Computed values

PBEsol+DMFT gives CoPt4Ni2Cu in P4mm a largest lasting moment of a d shell in the paramagnet of 1.280 μB and a largest instantaneous moment of a d shell of 1.774 μB.
r2SCAN+SOC gives the (101̄0) face of Hf₂VN₃ in P3̄m1, trigonal (slab thickness = 10.8 Å) (remark: doubtful) a work function of 3.7 eV.
rMS-RPBEl predicts that the (110) face of SrLaCoH₆ in F4̄3m, cubic (slab thickness = 7.7 Å) (remark: doubtful) has a work function of 2.7 eV.
r2SCAN+SOC predicts that the (112̄0) face of BaPd₂Au in R3̄m, rhombohedral (slab thickness = 4.6 Å) has a density of states within about 0.2 eV of the Fermi level of 0.515 states/eV per atom.
DFT (PBEsol) gives MgZn₂O₃ in P3̄m1, trigonal a formation energy of -1.8 eV/atom.
Measurements on AlP (F-43m) find a band gap of 2.43 eV. HSE06@PBE gives wurtzite aluminium phosphide a computed band gap of 2.7 eV.
SevenNet-0 (machine-learned potential) predicts that the neutral O interstitial (Oᵢ) in PdPtGe in P4/nmm, tetragonal (supercell size: 24 atoms, reference: pure elements) has a formation energy of -0.3 eV.
DFT (PBEsol) predicts that Y4ZnAl3 in P4/mmm has a bulk modulus of 68 GPa.